With r2SCAN with HSE06 band edges, we obtain for a F(O) center in BaLa2ZnO5 (I4/mcm, #140) (growth environment most conducive to this defect, lattice site 4c (0, 0, 0)) a formation energy with the Fermi level at midgap of -0.07 eV.

With r2SCAN with HSE06 band edges, we obtain for a Si(As) center in BaAs2O6 (C2/c, #15) (4e site at (0, 0.53, 0.25), most favorable growth conditions for the defect) (remark: further charges may be stable) a formation energy with the Fermi level at midgap of 1.23 eV.